DFT results

| Formula | Symmetry | System | Theory | Remark | Highest zone-center phonon [cm-1] |
|---|---|---|---|---|---|
| NiMn2NbO6 | #1 | - | PBEsol | without LO-TO splitting | 642 |
| Ba3Nb2TiO9 | #164 | - | PBEsol | without LO-TO splitting | 664 |
| Lu3In5 | #65 | - | PBEsol | without LO-TO splitting | 148 |
| Mg3PbZn2S6 | #1 | - | PET-OMAD-S (machine-learned potential) | without LO-TO splitting | 362 |
| Pt3Pd5 | #119 | - | PET-OMat-S (machine-learned potential) | without LO-TO splitting | 208 |
| ScHf2Cr9 | #166 | - | MACE-MPA-0 (machine-learned potential) | without LO-TO splitting | 286 |
| MnNiF6 | #148 | - | PBEsol | without LO-TO splitting | 565 |
| C2H3P | #36 | at 3 GPa | r2SCAN+D3(BJ) | without LO-TO splitting | 3047 |
| MnFeGe | #59 | - | PBEsol | without LO-TO splitting | 309 |
| In3Ga3P5As | #156 | - | PET-MAD-S 1.6 (machine-learned potential) | without LO-TO splitting | 375 |
| Hf3ScBi2As2 | #156 | - | PET-OMAD-S (machine-learned potential) | without LO-TO splitting | 254 |
| Nb3Cu | #223 | - | PBEsol | without LO-TO splitting | 243 |
| InGaAl5P7 | #160 | - | PET-OMat-S (machine-learned potential) | without LO-TO splitting | 462 |
| CsGeN | P4/nmm | - | PBEsol | without LO-TO splitting | 933 |
| NiAs-type TiSe | #194 | - | HSE06 | without LO-TO splitting | 279 |
| Lu3Ru2Al | #123 | - | PET-OMAD-S (machine-learned potential) | without LO-TO splitting | 232 |
| Hf3Pb | #223 | - | PET-OMat-S (machine-learned potential) | without LO-TO splitting | 198 |
| Co3CuO | #221 | - | r2SCAN | without LO-TO splitting | 586 |
| IrGa4Al | #140 | - | PBEsol | without LO-TO splitting | 449 |
| CrFeH | Pmma | - | rVV10 | without LO-TO splitting | 1319 |
| LaHf | #221 | - | vdW-DF3-opt2 | without LO-TO splitting | 127 |
| SrCuOF | #129 | - | r2SCAN+D3(BJ) | without LO-TO splitting | 415 |
| LiBa2CuSb2 | P-6m2 | - | PET-OMat-S (machine-learned potential) | without LO-TO splitting | 358 |
| La8Hg2Ag | #12 | - | PET-MAD-S 1.6 (machine-learned potential) | doubtful: it relaxed to a cell whose proportions differ from the given one's by over 8%; without LO-TO splitting | 119 |